Si(111)–OH at 100% coverage of the Si atop sites, band of the Si-O stretch of OH bonded to Si (5 modes per cell) at the reacting site before the step O-H* + SiMe3(NMe2) → O-SiMe3* + HNMe2, 1.2 nm² cell; PBEsol (remark: an idealized termination); mean length of the stretching bonds: 1.680 Å
bare monoclinic HfO<sub>2</sub> (-111) slab, band of the antisymmetric Mo-F stretch of F bonded to Hf and Mo (one mode per cell) at the reacting site after the step MoF6 → MoF5* + F*, 1.3 nm² cell; PBEsol (remark: other bonds also changed, which the equation doesn't show; the product may have lower forms); mean length of the stretching bonds: 2.081 Å
(101) surface of α-cristobalite SiO<sub>2</sub> with 4.9 Q³ silanols/nm², band of the Si-O stretch of O bonded to Al and Si (mixed with the bend of OH bonded to Al and Si; one mode per cell) at the reacting site after the step O-SiMe3* + AlMe2(OiPr) → O-AlMe(OiPr)* + SiMe4 (earlier: SiMe3(NMe2) binds at O-H and loses NMe2 as HNMe2), 1.6 nm² cell; r2SCAN+rVV10 (remark: the product may have lower forms); mean length of the stretching bonds: 1.587 Å; Cartesian force constant between the bond's two atoms (along the bond): 32.2 eV/Å²; share of the named motion in the band: 42 %
β-Si<sub>3</sub>N<sub>4</sub>(0001) covered with NH<sub>2</sub> (6.0 nm⁻²) and NH (6.0 nm⁻²), band of the N-C stretch of CH2 bonded to C and N (mixed with the C-C stretch of CH3 bonded to C; rock of CH3 bonded to C; the lower in wavenumber of 2 such; one mode per cell) at the reacting site before the step N-Hf(NH2)(NEtMe)2* + NH3 → N-Hf(NH2)2(NEtMe)* + HNEtMe (earlier: Hf(NEtMe)4 binds at N-H and loses NEtMe as HNEtMe, then NH3 replaces the grafted group's NEtMe with NH2, releasing HNEtMe), 1.5 nm² cell; PBEsol; mean length of the stretching bonds: 1.447 Å
OH-terminated amorphous InGaZnO<sub>4</sub> (6.9 OH nm⁻²), band of the Si-H stretch of SiH3 bonded to O (the 3rd highest in wavenumber of 3 such; one mode per cell) at the reacting site before the step O-H* + O-SiH3* → (O)2SiH2* + H2 (earlier: SiH3(NiPr2) binds at O-H and loses NiPr2 as HNiPr2), 1.2 nm² cell; r2SCAN+rVV10 (remark: one small patch, and a learned potential made the glass); mean length of the stretching bonds: 1.499 Å; Cartesian force constant between the bond's two atoms (along the bond): 14.6 eV/Å²
Ir(111) (clean), band of the antisymmetric Mo-F stretch of F bonded to Mo (the lower in wavenumber of 2 such; one mode per cell) at the reacting site after the step MoF6 → MoF5* + F*, 1.0 nm² cell; PBEsol (remark: the product may have lower forms); mean length of the stretching bonds: 1.836 Å
bare Ru(0001), band of the symmetric C-H stretch of CH2 bonded to N and Ru (mixed with the symmetric C-H stretch of CH3 bonded to N; one mode per cell) at the reacting site after the step NMe2* → MeN=CH2* + H* (earlier: NMe2 is adsorbed alone), 1.0 nm² cell; rev-vdW-DF2 (remark: the product may have lower forms); mean length of the stretching bonds: 1.109 Å
hydroxylated α-Al2O3(0001), with 15.3 bridging OH per nm², band of the O-H stretch of weakly hydrogen-bonded OH bonded to two Al (the higher in wavenumber of 2 such; one mode per cell) at the reacting site before the step O-SiMe3* + Al2Me6 → O-Al2Me5* + SiMe4 (earlier: SiMe3(NMe2) binds at O-H and loses NMe2 as HNMe2), 1.4 nm² cell; r2SCAN+rVV10; mean length of the stretching bonds: 0.955 Å; Cartesian force constant between the bond's two atoms (along the bond): 51.3 eV/Å²; hydrogen-bond length from H to C: 2.22 Å